compound & case & method & remark & s-orbital spin population in the atom's PAW sphere [electrons] & α minus β p-electron population in the atom's PAW sphere [electrons] \\
\hline
low-density non-crystalline InGaZnO$_4$ (mass density 5.53 g/cm³) & O atom (neighbours Ga at 1.92 Å (which has 4 O), Zn at 1.97 Å (4 O), Zn at 2.04 Å (3 O), In at 2.17 Å (5 O); 3.02 Å from the defect) at an O vacancy with one H 2.6 Å away (charge 0; as H on metal; the missing O was bonded to 1 Ga and 3 Zn; the metals nearest to the vacant site are Ga at 2.0 Å, Zn at 2.3 Å, Zn at 2.6 Å, Zn at 2.8 Å and Zn at 3.3 Å) & HSE06 on r²SCAN geometries & a learned potential made the glass; the structure isn't a minimum in HSE06; it may ionize in a larger cell; this form is never the stable one in HSE06 & 0.011 & 0.037 \\